[DFT (PBEsol)] hydroxylated monoclinic HfO2(-111) slab carrying 2.3 bridging and 2.3 terminal OH groups per square nanometer, band of the bend of OH bonded to two Hf (the lower in wavenumber of 2 such; 2 modes per cell) at the reacting site before the step O-H* + SiMe3(NMe2) → O-SiMe3* + HNMe2, in-plane cell area of 1.3 nm² (remark: not checked against measurements): IR intensity per cell with the field normal to the surface = 44 km/mol
[DFT (PBEsol)] α-cristobalite SiO2(101) with 4.9 single silanols per nm², band of the Si-O stretch of OH bonded to Hf and Si (mixed with the motion of the slab's own bonds; one mode per cell) at the reacting site after the step Hf-O-H* + ZrCl4 → Hf-O-ZrCl3* + HCl (earlier: HfCl4 binds at O-H and loses Cl as HCl, then H2O replaces the grafted group's Cl with OH, releasing HCl (three times)), 1.6 nm² cell (remark: not checked against measurements; the product may have lower forms; less sure, as it couples to atoms that were held): IR intensity per cell with the field normal to the surface = 0.7 km/mol
[rev-vdW-DF2] Si(100)-(2×1) with the dangling bond of each dimer atom saturated by H, band of the symmetric Mo-O stretch of O bonded to Mo (one mode per cell) at the reacting site after the step Si-H* + MoO2Cl2 → Si-MoO2Cl* + HCl, in-plane cell area of 1.2 nm² (remark: not checked against measurements; the product may have lower forms): IR intensity per cell with the field normal to the surface = 34 km/mol
[DFT (PBEsol)] α-Al2O3(0001) (hydroxylated, bridging OH: 15.3 nm⁻²), band of the symmetric Si-Cl stretch of Cl bonded to Si (mixed with the motion of the slab's own bonds; skeletal bend at Si bonded to three Cl and O; one mode per cell) at the reacting site after the step O-H* + SiCl4 → O-SiCl3* + HCl, in-plane cell area of 1.4 nm² (remark: not checked against measurements; the product may have lower forms; less sure, as it couples to atoms that were held; rough, from few k-points): absolute IR intensity A per cell (E ∥ surface, both directions summed) = 13 km/mol
[DFT (PBEsol)] otherwise H-covered 4H-SiC(000-1) with bilayer steps, band of the C-H stretch of CH bonded to three Si (one mode per cell) at the reacting site after the step SiH4(g) → SiH3* + H* (at an atom of a step's edge and the lower terrace's nearest (bare Si and bare C); with very narrow terraces), 2.6 nm² cell (remark: not checked against measurements; the product may have lower forms; rough, from few k-points): absolute IR intensity A per cell (E ∥ surface, both directions summed) = 5.9 km/mol
[rev-vdW-DF2] Ge(100)-(2×1), with one OH and one H on each dimer, and every OH on the same side of the row, band of the Ge-O stretch of OH bonded to Ge (2 modes per cell) at the reacting site after the step O-H* + SiMe3(NMe2) → O-SiMe3* + HNMe2, 1.3 nm² cell (remark: not checked against measurements; the product may have lower forms): IR intensity per cell with the field normal to the surface = 32 km/mol
[DFT (PBEsol)] hydroxylated rutile SnO2(110), with 4.7 terminal OH and 4.7 bridging OH per nm², band of the O-H stretch of hydrogen-bonded OH bonded to two Sn (6 modes per cell), 1.3 nm² cell (remark: not checked against measurements): IR intensity per cell with the field normal to the surface = 310 km/mol
[r2SCAN+rVV10] AlN(0001) with a full mixed monolayer on the first-layer Al atoms (75% NH2, 25% NH3), band of the wag of NH2 bonded to Al (mixed with the torsion of NH2 bonded to Al; motion of the slab's own bonds; the 3rd highest in wavenumber of 3 such; 6 modes per cell), in-plane cell area of 1.0 nm² (remark: not checked against measurements; the slab has an unscreened polarization field): IR intensity per cell with the field normal to the surface = 2.9 km/mol
[rev-vdW-DF2] hydroxylated cubic bixbyite In2O3(111) at a bridging OH coverage of 3.4 per nm², band of the symmetric Si-C stretch of CH3 bonded to Si (one mode per cell) at the reacting site after the step O-H* + SiMe3(NMe2) → O-SiMe3* + HNMe2, in-plane cell area of 1.8 nm² (remark: not checked against measurements; the product may have lower forms): IR intensity per cell with the field normal to the surface = 0.0 km/mol
[DFT (PBEsol)] amorphous Si3N4 with 4.3 F and 4.3 NH per nm², band of the N-H stretch of hydrogen-bonded NH bonded to two Si (one mode per cell), in-plane cell area of 1.2 nm² (remark: not checked against measurements; one small patch, and a learned potential made the glass): IR intensity per cell with the field normal to the surface = 12 km/mol
[DFT (PBEsol)] bare Mo(110), band of the rock of CH2 bonded to C and S (mixed with the rock of CH3 bonded to C; one mode per cell) at the reacting site after the step EtSH → SEt* + H* (EtSH dissociates at a bond to H), 1.1 nm² cell (remark: not checked against measurements; the product may have lower forms): IR intensity per cell with the field normal to the surface = 0.1 km/mol